{"formula": "zinc-blende GaAs", "case": "Cu interstitial defect, charge state +1, free-carrier scattering neglected, defect concentration 1 × 10²⁰ cm⁻³", "xc": "HSE06 (partly with r2SCAN force constants) + T-matrix and Boltzmann transport", "remark": "the same calculation in r2SCAN missed its lab check on dopants that give free carriers; the defect's scattering is probably a little low; rough, as it relaxed to another structure than r2SCAN's; that move may be an artifact of one k-point", "κL at 200 K [W/m·K]": 32.3, "κL at 400 K [W/m·K]": 18.7, "κL at 600 K [W/m·K]": 13.3}
{"formula": "the gas-phase reaction WO2Cl2 → WO2Cl + Cl", "xc": "ωB97M(2)//PBE0-D3(BJ)", "bond dissociation energy at 298 K (as an enthalpy) [kJ mol⁻¹]": 447.8}
{"formula": "W(110) at a terrace loading of 0.9 Cl/nm²", "case": "etch step *WCl3 + *Cl → WCl4(g) (the W is an adatom, and takes Cl from the terrace), periodic surface cell, 1.13 nm² in area", "xc": "r2SCAN+rVV10", "remark": "not checked against measurements; the open-shell product is less sure", "energy change of reaction through to fully separated products [eV]": 6.16}
{"formula": "interstitially incorporated Ca in amorphous AlN", "case": "in the 0 charge state, mean over the most stable site of each cell", "xc": "PBEsol on r2SCAN geometries", "remark": "not checked against measurements; a learned potential made the glass", "E_sol (ref. bulk Ca) [eV]": -0.04, "E_sol (ref. free Ca atom) [eV]": -2.14}
{"formula": "diamond cubic Si", "sg": "Fd-3m", "case": "Co on Si's site, charge -1, spin 1, about Cs symmetry", "xc": "PBEsol on HSE06 geometries", "total spin-up minus spin-down population of the Co atoms [electrons]": 1.02, "total spin-up minus spin-down population of the Si atoms [electrons]": 0.98}
{"formula": "CaAg2", "sg": "Imma", "case": "r2SCAN-relaxed structure, a < b < c", "xc": "LAK", "(ρ₀λ)_a, constant mean free path [×10⁻¹⁶ Ω m²]": 12.0, "(ρ₀λ)_b, constant mean free path [×10⁻¹⁶ Ω m²]": 19.3, "product of bulk resistivity and electron mean free path for current along c, with constant mean free path [×10⁻¹⁶ Ω m²]": 15.8, "ρλ (constant λ, from direction-averaged σ) [×10⁻¹⁶ Ω m²]": 15.1}
{"formula": "pre-reactive complex for the protonolysis reaction MoOCl4 + N2H4 → MoO(NH2NH)Cl3 + HCl in the gas phase", "case": "S = 0", "xc": "ωB97X-D3(BJ)", "interatomic distance R(Mo-Cl) for the bond cleaved during the reaction [angstrom]": 2.30, "MBO of the Mo–Cl bond that breaks in the reaction": 1.04, "interatomic distance R(H-N) for the bond cleaved during the reaction [angstrom]": 1.02, "MBO of the H–N bond that breaks in the reaction": 0.98, "d(Mo–N) for the bond formed by the reaction [angstrom]": 2.42, "MBO of the Mo–N bond that forms in the reaction": 0.42}
{"formula": "NbP", "sg": "I41md", "case": "free-standing 0.5 nm thick (100) film, 3 atomic layers", "xc": "r2SCAN", "remark": "this method missed its lab check on elements' work functions; magnetic here, unlike the bulk, perhaps spuriously", "work function [eV]": 4.68}
{"formula": "TaC", "sg": "Fm-3m", "case": "under uniaxial tension along [100], all other stress components relaxed", "xc": "r2SCAN", "dilatation at 1% applied strain in tension [%]": 0.7, "dilatation at 2.5% applied strain in tension [%]": 1.8, "dilatation at 5% applied strain in tension [%]": 3.5}
{"formula": "addition reaction WO2Cl2 + H2 → W(OH)2Cl2 in the gas phase", "xc": "PBE0-D3(BJ)//ωB97X-D3(BJ)", "remark": "not checked against measurements; strong spin-orbit coupling is left out", "ΔrH(298 K) [kJ mol⁻¹]": 93.6}
{"formula": "amorphous Si2N2O at surface coverages of 1.7 nm⁻² for NH2, 3.4 nm⁻² for OH and 3.4 nm⁻² for NH", "case": "band of the O-H stretch of OH bonded to Si (the higher in wavenumber of 2 such; one mode per cell), computational cell 1.2 nm² in area", "xc": "rev-vdW-DF2", "remark": "one small patch, and a learned potential made the glass", "average length of the stretching bonds [angstrom]": 0.974}
{"formula": "YPd2O4", "sg": "I4_1/a", "case": "crystal structure from r2SCAN", "xc": "r2SCAN + Boltzmann transport with a constant mean free path", "remark": "not checked against measurements", "transverse orbital magnetoresistance Δρ/ρ at Bλ = 100 T nm (averaged over three axes) [%]": 1.1, "transverse orbital magnetoresistance Δρ/ρ at Bλ = 1000 T nm (averaged over three axes) [%]": 30, "ordinary (orbital) longitudinal magnetoresistance averaged over three axes at a field–mean-free-path product of 100 T nm [%]": 0.67, "ordinary (orbital) longitudinal magnetoresistance averaged over three axes at a field–mean-free-path product of 1000 T nm [%]": 15}
{"formula": "RuAl", "sg": "Pm-3m", "case": "free-standing 1.9 nm thick (110) film, 9 atomic layers, with 7.9 F atoms/nm² adsorbed in an ordered layer on the top face, 300 K, current along [1-10]", "xc": "r2SCAN", "remark": "not checked against measurements", "ballistic electrical conductance per unit transverse length [G₀/nm]": 20.6, "ballistic conductance per unit cross-sectional area [×10¹⁵ S/m²]": 0.843, "ballistic G/A as a fraction of the bulk value": 0.619, "conductivity relative to bulk at the same constant relaxation time": 0.455}
{"formula": "dissociation of adsorbed CHC(C)O into adsorbed CC(C)O and H on Mo(111)", "xc": "r2SCAN+rVV10//rev-vdW-DF2", "remark": "not checked against measurements", "reaction energy relative to isolated adsorbed species, without coadsorbate interactions [eV]": 0.30}
{"formula": "ZrSi2", "sg": "Cmcm", "case": "Zr vacancy", "xc": "RPBE", "remark": "the same calculation in r2SCAN missed its lab check on diffusion in compounds; a lower path may exist", "activation energy for migration along [100] [eV]": 4.80, "total activation enthalpy of diffusion along [100], ΔHf + ΔHm, at stoichiometry and 300 °C [eV]": 5.81, "activation energy for migration along [001] [eV]": 4.93, "defect formation energy plus migration barrier along the c axis, stoichiometric crystal at 300 °C [eV]": 5.94}
{"formula": "clean AlN(0001) surface with aluminum adatoms in a (2×2) arrangement", "case": "reaction GeH4(g) → GeH3* + H* (dissociative adsorption; GeH3 goes to the Al rest atom and H to the Al adatom) at an adatom and the nearest rest atom (bare Al and bare Al), slab model with a 1.00 nm² lateral cell", "xc": "r2SCAN+rVV10", "ΔZPE‡ (transition state minus adsorbed state) [eV]": -0.04, "ZPE(TS) − ZPE(separated reactants) [eV]": -0.02, "ZPE correction to the adsorption energy of the unreacted adsorbed state [eV]": 0.03}
{"formula": "wurtzite ZnO doped with 8.33% Ca on the cation sites", "case": "(0001) epitaxial film, +3% biaxial strain, alloy modeled by one Zn44Ca4O48 SQS", "xc": "PBEsol", "remark": "not checked against measurements", "vL along c at constant D [km/s]": 5.67}
{"formula": "bare TiSi2 (001) substrate (C54 phase)", "case": "C atom (bonded to H, C and N) of intact adsorbed pyridine, adsorbed at a surface density of 0.64 × 10¹⁴ per cm²", "xc": "RPBE ΔSCF on r2SCAN+rVV10 geometries", "remark": "not checked against measurements; the thin slab distorts; the surface is metastable, as it has a lower form", "core-level C 1s binding-energy shift (relative to C bonded to H, N and C in gaseous pyridine, after adding the adsorbate-free surface's work function) [eV]": -2.81}
{"formula": "Cl substituting for Ti at the coincidence interface of C54 TiSi2(001) with two sheets of graphene", "case": "one solute atom per 0.59 nm², matched at 1:4 surface cells, rotated by 0.1°, graphene strained by -2.8% and -3.4%, with a the shortest axis and c the longest", "xc": "r2SCAN+rVV10", "remark": "not checked against measurements; an idealized interface, with no sites tried inside the graphene; the solute relaxes over 1 Å off that site", "solute segregation energy to the energetically preferred site from a substitutional site in bulk TiSi2 (negative if bound) [eV]": -4.94}
{"formula": "O at an interstitial site in amorphous Ga-Zn oxide (Ga:Zn = 1:2 at. ratio)", "case": "peroxo site, q = 0 geometry: d(O–Ga) = 1.89 Å, d(O–Zn) = 1.98 Å, d(O′–Zn) = 1.96 and 1.98 Å", "xc": "r2SCAN", "remark": "a learned potential made the glass; not checked against measurements, and a related check on crystals missed; a single hole may be bound too weakly; one site in one model", "(-1/0) acceptor level below the conduction band [eV]": 1.20, "(-2/-1) double acceptor level below the conduction band [eV]": 1.09, "(-1/0) acceptor level above the valence band [eV]": 0.49, "(-2/-1) double acceptor level above the valence band [eV]": 0.60}
{"formula": "h-BN-like ZnO with 8.33% Be substitution on the cation sublattice, layers constrained to be planar", "case": "no applied stress, one SQS realization with cell contents Zn44Be4O48", "xc": "r2SCAN+rVV10", "mean Zn charge state from Bader partitioning, positive for electron loss [e]": 1.31, "mean Be charge state from Bader partitioning, positive for electron loss [e]": 1.77, "mean O charge state from Bader partitioning, positive for electron loss [e]": -1.35}
{"formula": "OH-terminated α-cristobalite SiO2(101), 4.9 single SiOH/nm²", "case": "reaction O-Hf(C5H5)(NMe2)2* + O3 → O-Hf(NMe2)2(C5H5O3)* (oxidant's insertion; following O-H* + HfCp(NMe2)3 → O-Hf(C5H5)(NMe2)2* + HNMe2; the grafted Hf is bonded to one O of the surface), slab model with a 1.63 nm² lateral cell", "xc": "HSE06-D3(BJ)//r2SCAN+rVV10", "remark": "not checked against measurements; a lower path may exist; a spin crossing wasn't calculated; an electron probably moves on adsorption; its electronic state is in doubt; one determinant describes ozone poorly; the surface has already gained unpaired spins", "activation energy from the adsorbed state [eV]": 0.63}
{"formula": "a bilayer of α-In2Se3 (fourfold side up) on α-In2Se3 (fourfold side down) sliding from AbBcA BaCcB to AbBcA CbAaC stacking", "case": "at +2% biaxial strain, sites lettered from the bottom, anions in capitals", "xc": "r2SCAN+rVV10", "remark": "not checked against measurements", "in-plane lattice constant held at that of the equally strained single layer [angstrom]": 4.108, "magnitude of the electrostatic potential step across a lone α-In2Se3 layer on this lattice [V]": 1.325, "change in the electrostatic potential discontinuity, top-side minus bottom-side vacuum [mV]": -34.4, "half the magnitude of the change in 2D out-of-plane polarization on switching [pC/m]": 0.152, "layer-layer binding energy [meV/Å^2]": 16.18, "maximum shear stress along the interlayer sliding path [MPa]": 367}
{"formula": "AlMe2Cl adsorbed on hydroxylated tetragonal SrTiO3(001), SrO-ended, with 3.3 OH that bridge two Sr and 3.3 lattice OH per nm²", "case": "coverage 0.83 per nm², intact", "xc": "r2SCAN+rVV10", "remark": "partly dissociated, with a bond stretched by over 18%; the real surface's reconstruction is left out; the surface is metastable, as it has a lower form", "substrate deformation energy E_def,sub [eV]": 1.02, "adsorbate contribution to the deformation energy [eV]": 2.06, "adsorbate-surface interaction energy E_int at the adsorbed geometry [eV]": -6.29, "nonlocal correlation contribution to the adsorption energy (dispersion) [eV]": -0.47}
{"formula": "Ru", "sg": "P6_3/mmc", "case": "freestanding 2.99 nm thick membrane with (0001) surface orientation, made, slab of 14 atomic layers, ordered N adlayer (7.9 atoms/nm²) on the top surface, 300 K, transport along [11-20], projected onto atomic spheres", "xc": "r2SCAN", "G_layer/G_total (ballistic, layer 12 from the top) [%]": 6.8, "G_layer/G_total (ballistic, layer 13 from the top) [%]": 6.7, "G_layer/G_total (ballistic, layer 14 from the top) [%]": 9.5}
{"formula": "the gas-phase dissociative ionization e⁻ + CH2=C=O → CHCO + H⁺ + 2 e⁻", "case": "parent molecule: ketene", "xc": "r2SCAN-D4//ωB97X-D3(BJ)", "thermochemical onset at 0 K [eV]": 17.90}
{"formula": "amorphous oxide with a metal composition of In:Ga:Zn = 2:1:1", "case": "In atom (neighbours O at 2.16, 2.17, 2.20, 2.21, 2.28 and 2.29 Å; nearest metal Zn at 3.09 Å; 4.8 Å from the defect) at an O vacancy (charge +1; the missing O was bonded to 1 Ga and 2 Zn; nearest metals Ga at 1.8 Å, Zn at 2.0 Å, Zn at 2.8 Å, Zn at 3.0 Å and Zn at 3.3 Å)", "xc": "r2SCAN", "remark": "not checked against measurements; a learned potential made the glass; this method's Ga and In couplings were 30 to 70% too small in two measured radicals; the isotropic part lacks core polarization; this form is never the stable one in HSE06", "A_iso(¹¹⁵In) [MHz]": 31.8, "A_min(¹¹⁵In) (hyperfine principal value of smallest magnitude) [MHz]": 30.1, "principal value of A(¹¹⁵In) with the second-largest magnitude [MHz]": 30.5, "largest-magnitude principal value of the ¹¹⁵In hyperfine tensor [MHz]": 34.8}
{"formula": "amorphous In2O3", "case": "O atom (bonded to 4 In; 3.91 Å from the defect) at interstitial H (charge -1; as a hydroxyl; nearest metals In at 2.6 Å, In at 2.7 Å, In at 2.8 Å, In at 2.8 Å and In at 3.1 Å)", "xc": "r2SCAN", "remark": "such values missed their lab check; a learned potential made the glass; it may ionize in a larger cell; metals trap two of the electrons, and in HSE06 such forms are almost never as stable as charge +1; includes a lasting rearrangement of the glass", "NQCC C_Q for ¹⁷O [MHz]": -1.29, "asymmetry parameter of the nuclear quadrupole interaction": 0.08}
{"formula": "t-HfO2 (space group P42/nmc) with 50% Zr placed in adjacent cation planes in turn, the planes perpendicular to b of the polar phase", "case": "no applied stress or strain, modeled with a Hf16Zr16O64 cell", "xc": "r2SCAN+rVV10", "mean Zr charge state from Bader partitioning, positive for electron loss [e]": 2.70, "mean Hf charge state from Bader partitioning, positive for electron loss [e]": 2.74, "mean O charge state from Bader partitioning, positive for electron loss [e]": -1.36}
{"formula": "the reaction Co(CH3C(O)CHC(CH2)O)(acac)* → Co(acac)* + CH3C(O)CHC(CH2)O* on Si-terminated CoSi2(111)", "case": "acac: acetylacetonate", "xc": "rev-vdW-DF2", "remark": "this method puts whole depositions too far uphill", "reaction energy relative to isolated adsorbed species, without coadsorbate interactions [eV]": -0.84}
{"formula": "polar orthorhombic (Pca21) HfO2 with Ti on 6.25% of the cation sites", "case": "(111) thin film, in-plane biaxial strain 0%, one Hf30Ti2O64 quasirandom supercell, homogeneous ferroelectric switching with the path passing through the tetragonal polymorph", "xc": "r2SCAN+rVV10", "remark": "the tetragonal structure is distorted", "anion switching displacement relative to the cations (mean) [angstrom]": 0.568, "average effective charge carried by an anion during switching [e]": -1.95}
{"formula": "isolated neutral Ne–Au atom pair", "case": "lowest electronic state found, relative to the separated-atom limit", "xc": "scalar-relativistic r2SCAN", "remark": "not checked against measurements", "pair interaction energy at an interatomic distance of 0.25 Å [eV]": 7581.4, "pair interaction energy at an interatomic distance of 0.3 Å [eV]": 4856.0, "pair interaction energy at an interatomic distance of 0.35 Å [eV]": 3260.9, "pair interaction energy at an interatomic distance of 0.4 Å [eV]": 2279.6, "pair interaction energy at an interatomic distance of 0.45 Å [eV]": 1636.0, "pair interaction energy at an interatomic distance of 0.5 Å [eV]": 1192.8}